First-principles data

At the RPBE on r2SCAN geometries level, Sn in an interstitial position (Snᵢ) in Ni₂Si (dinickel silicide) (space group #62) (remark: not checked against measurements; it pushes an atom of Si off its site) shows a solution energy of Sn relative to bulk Sn of 4.72 eV.

At the RPBE on r2SCAN geometries level, a substitutional Rh impurity at the Ru site (Rh_Ru) in RuTi (space group #221) (rich limits from the elemental reference phases or the onset of spontaneous vacancy formation, neglecting secondary compound phases) (remark: not checked against measurements) shows a dissolution energy of Rh from bulk Rh (Ru-rich) of -0.06 eV and a dissolution energy of Rh from bulk Rh (Ti-rich) of -1.54 eV.

At the PBEsol on rescaled r2SCAN geometries level, the V_Ir–C complex in IrO₂ (iridium(IV) oxide) (space group #136) (C coordinated by 3 O, vacancy formation energy included, C from CH₄ releasing H₂, removed Ir referenced to elemental Ir) (remark: not checked against measurements) shows an E_sol (no ZPE) of 3.70 eV and an energy of solution corrected for zero-point vibrations using r2SCAN frequencies of 3.23 eV.

At the RPBE on r2SCAN geometries level, a substitutional Nb impurity at the Mo site (Nb_Mo) in MoN (molybdenum mononitride) (space group #62) (rich limits from the elemental reference phases or the onset of spontaneous vacancy formation, neglecting secondary compound phases) (remark: not checked against measurements; the perfect host can distort, which makes this less sure) shows a dissolution energy of Nb from bulk Nb (Mo-rich) of -1.17 eV and a dissolution energy of Nb from bulk Nb (N-rich) of -1.61 eV.

At the PBEsol on r2SCAN geometries level, a substitutional In impurity at the Zr site (In_Zr) in ZrSi₂ (zirconium disilicide) (space group #63) (rich limits from the elemental reference phases or the onset of spontaneous vacancy formation, neglecting secondary compound phases) (remark: not checked against measurements) shows a dissolution energy of In from bulk In (Zr-rich) of 5.19 eV and a dissolution energy of In from bulk In (Si-rich) of 2.91 eV.

At the PBEsol on r2SCAN geometries level, an extra Au atom in amorphous Si2N2O (charge 0, mean over cells' lowest sites) (remark: not checked against measurements; a learned potential made the glass; charge or spin leaves the guest in some cells) shows a solution energy relative to bulk Au of 2.52 eV and an E_sol vs. isolated Au atom of -1.21 eV.

At the PBEsol on r2SCAN geometries level, a substitutional Be impurity at the N site (Be_N) in Nb₂N (niobium subnitride) (space group #162) (lowest of the nonequivalent sites, elemental-reference or zero-vacancy-energy bounds for the rich limits, equilibrium with other compounds disregarded) (remark: not checked against measurements) shows a dissolution energy of Be from bulk Be (Nb-rich) of 1.08 eV and a dissolution energy of Be from bulk Be (N-rich) of 4.29 eV.

At the r2SCAN level, a substitutional Co impurity at the Al site (Co_Al) in AuAl₂ (gold dialuminide) (space group #225) (remark: not checked against measurements) shows a dissolution energy of Co with elemental bulk Co and Al as reference states of 1.61 eV.

At the HSE06 on r2SCAN geometries level, an Ni atom inserted into amorphous HfAl₂O₅ (+1 charge state, Fermi level at the middle of the gap, averaged over supercells using the most stable site in each) (remark: not checked against measurements; a learned potential made the glass; the glass settled further in some cells) shows an E_sol vs. isolated Ni atom of -3.11 eV.

According to r2SCAN, a substitutional Bi impurity at the W site (Bi_W) in WSi₂ (tungsten silicide) (space group #139) (remark: not checked against measurements; may not be converged with the cell's size) has a dissolution energy of Bi with elemental bulk Bi and W as reference states of 8.49 eV.

According to r2SCAN on r2SCAN+rVV10 geometries, one NH3 molecule in amorphous GeO2 (at one cell's lowest site, centred 2.45 Å from the nearest atom of the undisturbed glass, closest contact H to O 1.96 Å) (remark: not checked against measurements; a learned potential made the glass) has a binding energy of the dissolved species in the host (free gas as zero, negative if bound) of -1.14 eV.

At the r2SCAN level, an Be atom inserted into amorphous Ti₃₅Al₁₅N₅₀ (starting positions at the largest voids, after relaxation, mean over sites) (remark: not checked against measurements; a learned potential made the glass; the glass settled further at some sites) shows a solution energy relative to bulk Be of 0.02 eV.

According to PBE0-D3(BJ) on r2SCAN+rVV10 geometries, one Ne atom in a-TiSi₂O₆ (most stable site in a single supercell, center 3.03 Å from the nearest unperturbed host atom, shortest guest–host distance d(Ne–O) = 3.03 Å) (remark: not checked against measurements; a learned potential made the glass) has a binding energy of the dissolved species in the host (free gas as zero, negative if bound) of -0.10 eV.

According to PBEsol on r2SCAN geometries, Cr on Mo's site in Mo3Si (space group Pm-3n) (rich limits set by the pure elements or spontaneous vacancies, ignoring other compounds) (remark: not checked against measurements) has a dissolution energy of Cr from bulk Cr (Mo-rich) of 0.24 eV and a dissolution energy of Cr from bulk Cr (Si-rich) of -0.25 eV.

According to PBEsol on r2SCAN geometries, a substitutional Re impurity at the Ti site (Re_Ti) in TiN (titanium(III) nitride) (space group #225) (rich limits from the elemental reference phases or the onset of spontaneous vacancy formation, neglecting secondary compound phases) (remark: not checked against measurements) has a dissolution energy of Re from bulk Re (Ti-rich) of 3.52 eV and a dissolution energy of Re from bulk Re (N-rich) of 0.98 eV.

At the RPBE on r2SCAN geometries level, a substitutional Sn impurity at the Al site (Sn_Al) in RhAl (rhodium aluminide) (space group #221) (rich limits from the elemental reference phases or the onset of spontaneous vacancy formation, neglecting secondary compound phases) (remark: not checked against measurements) shows a dissolution energy of Sn from bulk Sn (Rh-rich) of 0.35 eV and a dissolution energy of Sn from bulk Sn (Al-rich) of 1.94 eV.